First-principles data

Sc$_{3}$NiAl$_{5}$ [P-62m] by r²SCAN => calculated density 3.45 g/cm3, cohesive energy (E$_{coh}$) 4.44 eV/atom, N(E$_{F}$) 0.30 per eV per atom
K2Mg(CO3)(HCO3)2·H2O [P1] by PBE0 => ΔH$_{f}$ -1.6 eV/atom
Cs$_{3}$TlCl$_{6}$ [R-3c] by DD-RSH-CAM with spin-orbit coupling => calculated bandgap difference (lowest direct − fundamental, DD-RSH-CAM) 0.00 eV
TmAgF$_{4}$ [Pmn2$_{1}$] by r²SCAN => average volume per atom 13 Å³/atom
Ta$_{2}$Co$_{3}$Si [P6$_{3}$/mmc] by r²SCAN => compression modulus 265 GPa
RbAlCl$_{4}$ [Pnma] by G0W0 from r2SCAN => calculated smallest vertical QP gap minus fundamental QP gap (G₀W₀ without e–h interaction) 0.00 eV
(H$_{2}$OCl)(SO$_{3}$Cl) [Cm] by r2SCAN+D4 => calculated density 2.15 g/cm3, energy above the convex hull of competing phases 139 meV per atom
KCrP$_{2}$Se$_{7}$ [C2] by r²SCAN => maximum local moment m$_{max}$ 2.87 μ_B, saturation magnetization 0.00 T, energy change from FM to the most stable non-FM ordering -3 meV per magnetic atom
Ta4Co3B2 [Cmmm] by GGA-PBE => ΔH$_{f}$ -0.4 eV/atom
Na2SiO3 [Cmc21] by PBE0 => calculated bandgap energy 6.5 eV
ZrTi2O2 [Cmmm] by r²SCAN => calculated density 5.94 g/cm3, cohesive energy (E$_{coh}$) 6.47 eV/atom, N(E$_{F}$) 0.331 per eV per atom
SrCd$_{3}$ [P6$_{3}$/mmc] by r²SCAN => average volume per atom 27 Å³/atom
Rb$_{3}$TlF$_{6}$ [I4/mmm] by PBE0 => ΔH$_{f}$ -2.4 eV/atom
K$_{5}$Cu$_{3}$Cl$_{9}$ [I4mm] by r2SCAN+rVV10 => ΔH$_{f}$ -1.6 eV/atom
BaHgO$_{2}$ [P6$_{3}$/mmc] by r2SCAN+rVV10 => shear modulus G 9 GPa, modulus of elasticity 24 GPa
FeRh$_{2}$Se$_{4}$ [C2/m] by r²SCAN => calculated density 7.17 g/cm3, energy above the convex hull of competing phases 41 meV per atom, cohesive energy (E$_{coh}$) 4.11 eV/atom
Ba$_{3}$Fe$_{2}$RhO$_{9}$ [R-3m] by r2SCANh => average volume per atom 13 Å³/atom
ordered Ga$_{2}$Se$_{0.5}$S$_{2.5}$ [P1] by r2SCAN+rVV10 => average volume per atom 22 Å³/atom
FeCr$_{2}$Se$_{4}$ [C2/m] by r²SCAN => average volume per atom 20 Å³/atom
La$_{2}$NH$_{3}$ [P4$_{2}$/mcm] by HSEsol => calculated E$_{g}$ (direct) 1.95 eV, calculated density 5.07 g/cm3, energy above the convex hull of competing phases 31 meV per atom
NaAlV$_{3}$O$_{8}$ [Cm] by r2SCAN+U (remark: the magnetic order is undecided) => maximum local moment m$_{max}$ 0.81 μ_B, saturation magnetization 0.25 T, energy change from FM to the most stable non-FM ordering 0.0 meV per magnetic atom
CaZrAsN [P4/nmm] by r²SCAN => calculated density 4.31 g/cm3, energy above the convex hull of competing phases 33 meV per atom, cohesive energy (E$_{coh}$) 5.43 eV/atom
AgHgPd$_{2}$Te$_{2}$ [P4mm] by r2SCAN+rVV10 => average volume per atom 21 Å³/atom
BS (boron monosulfide) [P-3m1] by HSE06 => calculated E$_{g}$ (direct) 4.49 eV, calculated density 2.20 g/cm3